Computed values

In₂PAs [P3m1, No. 156], Se_As (site 2 of 3), 1-in-9 replacement by LDA -> lattice constant a 4.221 Å, lattice constant c 20.51 Å, average distance from the dopant site to its 4 nearest neighbors 2.703 Å, change in average atomic volume 1.047 %
AlGa₃N₄ [Pmc2₁, No. 26], Ge_Al, 1-in-4 replacement by PBE -> lattice constant a 3.210 Å, unit cell dimension b 11.11 Å, lattice constant c 5.241 Å, average distance from the dopant site to its 4 nearest neighbors 1.936 Å, change in average atomic volume 1.847 %
rock-salt ScC [Fm-3m] by r2SCAN -> lattice constant a 4.678 Å
zirconium ditelluride (ZrTe₂) [P3̄m1, No. 164] by PBE+D3(BJ) -> lattice constant a 3.864 Å, lattice constant c 6.513 Å, theoretical density 6.832 g/cm3, nearest-neighbor distance averaged over all atoms 2.881 Å, mean layer spacing 6.513 Å [measured: a = 3.95, c = 6.63 Å (octahedral coordination), density = 6.38 g/cm³]